Simulation summary

* rhombohedral Ca3SiO5 (R3m), -2.4% biaxial strain in the (10-10) plane: GGA-PBEsol calculated E_gap 3.22 eV
* orthorhombic InGa3AsBi3 (Amm2), +0.5% isotropic strain within the (001) plane: r²SCAN calculated E_gap 0.00 eV
* monoclinic Lu2Hf2O7 (C2/m), cell parameters taken from La2Hf2O7: r²SCAN calculated E_gap 4.25 eV
* tetragonal YScCu (I4mm), cell parameters taken from YScAg: r²SCAN calculated E_gap 0.00 eV
* orthorhombic InTaO4 (Cmmm): mBJ calculated E_gap 4.05 eV
* tetragonal Rb2MgSiS4 (I-42m): HSE calculated E_gap 4.65 eV
* tetragonal LaHf2Ni (P4/mmm): PBEsol+DMFT calculated E_gap 0.00 eV
* tetragonal K2AlTlTe4 (I-42m): HISS calculated E_gap 1.69 eV
* Ga5PAs4 (I-4m2): evGW@r2SCAN calculated E_gap 1.84 eV; vs experiment: GaP0.2As0.8 (alloy, F-43m): band gap 1.67 eV (polycrystal, 1e+17 carriers per cm³, 300 K, direct, electroreflectance)
* monoclinic Ag2In2Se3Te (C2): GGA-PBEsol calculated E_gap 0.00 eV
* delafossite AgInO2 (R-3m), +1.2% uniaxial strain along [1-100]: DFT-LDA calculated E_gap 0.30 eV; vs experiment: unstrained AgInO2 (α, delafossite, R-3m): band gap 1.9 eV
* orthorhombic SrPbHf2O6 (Imm2), ε_[001] = +1%, uniaxial: HSE calculated E_gap 4.61 eV
* monoclinic Sc3HfZr2Ni6 (C2/m), under biaxial strain of +2% in the (001) plane, other dimensions fixed: HSE calculated E_gap 0.00 eV
* MgZn2Se3 (P63mc): HSE calculated E_gap 2.68 eV
* monoclinic AgHg2AlSe2S2 (Cm): GW (G0W0@r2SCAN) calculated E_gap 0.90 eV
* trigonal Pt3CuAl2 (P3m1), under biaxial strain of +3.6% in the (0001) plane, other dimensions fixed: GGA-PBEsol calculated E_gap 0.00 eV
* hexagonal Mg3BN3 (P63/m), under 6 GPa pressure: HSE calculated E_gap 3.45 eV
* Mg2Zn3S4Te (R3m): BLYP+D3 calculated E_gap 0.37 eV
* tetragonal Ba2MgS2I2 (I4/mmm): HSE calculated E_gap 3.22 eV
* monoclinic GeSi7 (Cm), -1.6% isotropic strain within the (001) plane: GW (G0W0@r2SCAN) calculated E_gap 1.00 eV
* rhombohedral K2BaSnI6 (R3), ε_[11-20] = -1.6%, uniaxial: HSE calculated E_gap 3.60 eV
* rhombohedral As4Se2S (R-3m), under 1.5 GPa pressure: HSE06+D3(BJ) calculated E_gap 0.00 eV
* 9R-ZnS (R3m): HSE calculated E_gap 3.33 eV; vs experiment: ZnS (phase not stated): band gap 3.6 eV (300 K)
* orthorhombic Cs3Li2I5 (Imm2): r2SCANh+SOC calculated E_gap 4.70 eV